{"formula": "InGa7P6As2", "sg": "Cm, no. 8", "xc": "DFT-HSE06", "enthalpy of formation [eV per atom]": -0.5}
{"formula": "Sn2Mo2S5Se3", "sg": "Cm, no. 8", "case": "free-standing 2D crystal, 1 ML", "xc": "DFT (LDA)", "remark": "doubtful: it includes the strain energy of another functional's geometry", "enthalpy of formation [eV per atom]": -0.4}
{"formula": "Ge2Bi2S2Te3", "sg": "R3m, no. 160", "xc": "DFT (LDA)", "remark": "doubtful: it includes the strain energy of another functional's geometry", "enthalpy of formation [eV per atom]": -0.2}
{"formula": "B4As3P", "sg": "P-43m", "xc": "WC", "enthalpy of formation [eV per atom]": -0.1}
{"formula": "AuAsTe", "sg": "P21/c, no. 14", "xc": "DFT-HSE06", "remark": "doubtful: it includes the strain energy of another functional's geometry", "enthalpy of formation [eV per atom]": 0.0}
{"formula": "Y5TiN6", "sg": "C2/m", "xc": "DFT (LDA)", "remark": "doubtful: it includes the strain energy of another functional's geometry", "enthalpy of formation [eV per atom]": -2.1}
{"formula": "Co5Cu3Al2", "sg": "Pm, no. 6", "xc": "PET-OMat-S (machine-learned potential)", "enthalpy of formation [eV per atom]": 0.0}
{"formula": "Ca2PtRhSi2", "sg": "P21/m, no. 11", "xc": "MACE-MPA-0 (machine-learned potential)", "remark": "doubtful: it relaxed to a cell whose proportions differ from the given one's by over 8%", "enthalpy of formation [eV per atom]": -0.8}
{"formula": "Nb8CN4", "sg": "P4/mmm", "xc": "PET-MAD-S 1.6 (machine-learned potential)", "enthalpy of formation [eV per atom]": -1.0}
{"formula": "Hf2Ti2SSe7", "sg": "P3m1, no. 156", "xc": "HSE06+D3(BJ)", "enthalpy of formation [eV per atom]": -1.4}
{"formula": "Ca5MgTe4S2", "sg": "C2/m", "xc": "DFT-r2SCAN", "enthalpy of formation [eV per atom]": -1.9}
{"formula": "Ca2LaAg2Ge2", "sg": "R-3m, no. 166", "xc": "DFT-HSE06", "remark": "doubtful: it includes the strain energy of another functional's geometry", "enthalpy of formation [eV per atom]": -0.5}
{"formula": "LaZn2GaAl", "sg": "Imm2", "xc": "PET-MAD-S 1.6 (machine-learned potential)", "enthalpy of formation [eV per atom]": -0.5}
{"formula": "Cd2MgZn5Te8", "sg": "Cm, no. 8", "xc": "DFT-PBEsol", "enthalpy of formation [eV per atom]": -0.4}
{"formula": "Hf2ZrCo", "sg": "Cmc21, no. 36", "xc": "DFT-PBEsol", "enthalpy of formation [eV per atom]": -0.2}
{"formula": "TaPt14Cu", "sg": "P4/mmm, no. 123", "xc": "r2SCAN+SOC", "enthalpy of formation [eV per atom]": -0.2}
{"formula": "Sc3In3TiSe8", "sg": "R-3m, no. 166", "xc": "DFT-HSE06", "enthalpy of formation [eV per atom]": -1.3}
{"formula": "Hf2S3", "sg": "R-3, no. 148", "xc": "DFT-PBEsol", "enthalpy of formation [eV per atom]": -1.6}
{"formula": "KBiSeTe", "sg": "R3m, no. 160", "xc": "DFT-r2SCAN", "enthalpy of formation [eV per atom]": -0.8}
{"formula": "SrPdIn", "sg": "P-62m, no. 189", "xc": "PET-MAD-S 1.6 (machine-learned potential)", "enthalpy of formation [eV per atom]": -0.7}
{"formula": "Mg2GeSi2O8", "sg": "C2/m, no. 12", "xc": "MACE-MPA-0 (machine-learned potential)", "enthalpy of formation [eV per atom]": -2.6}
{"formula": "IrAgGe2", "sg": "Pmn21", "xc": "MACE-MPA-0 (machine-learned potential)", "enthalpy of formation [eV per atom]": 0.0}
{"formula": "MgGeSbAs", "sg": "I212121", "xc": "DFT-r2SCAN", "enthalpy of formation [eV per atom]": -0.2}
{"formula": "Y2Sc2Cu4O4Te3Se", "sg": "I4mm, no. 107", "xc": "MS0", "remark": "doubtful: it includes the strain energy of another functional's geometry", "enthalpy of formation [eV per atom]": -1.9}
{"formula": "SrAg2S2", "sg": "P-3m1, no. 164", "xc": "LAK", "remark": "doubtful: it includes the strain energy of another functional's geometry", "enthalpy of formation [eV per atom]": -1.1}
{"formula": "Y2GeCl2", "sg": "P-3m1", "xc": "MACE-MPA-0 (machine-learned potential)", "remark": "doubtful: it includes the strain energy of another functional's geometry", "enthalpy of formation [eV per atom]": -1.7}
{"formula": "TaW2Mo", "sg": "P4mm", "xc": "DFT-HSE06", "remark": "doubtful: it includes the strain energy of another functional's geometry", "enthalpy of formation [eV per atom]": -0.1}
{"formula": "La8Sb5S3", "sg": "R-3m, no. 166", "xc": "DFT-HSE06", "enthalpy of formation [eV per atom]": -1.8}
{"formula": "Sr2Ag2Ge", "sg": "C2/c, no. 15", "xc": "rev-vdW-DF2", "remark": "doubtful: it includes the strain energy of another functional's geometry", "enthalpy of formation [eV per atom]": -0.4}
{"formula": "Hf2Sb", "sg": "I4/mmm, no. 139", "xc": "DFT-PBEsol", "enthalpy of formation [eV per atom]": -0.4}
{"formula": "NbAuAl", "sg": "P-6m2, no. 187", "xc": "MS-B86bl", "remark": "doubtful: it includes the strain energy of another functional's geometry", "enthalpy of formation [eV per atom]": -0.3}
{"formula": "Mg3Au2Zn2", "sg": "Cmmm, no. 65", "xc": "PET-MAD-S 1.6 (machine-learned potential)", "enthalpy of formation [eV per atom]": -0.4}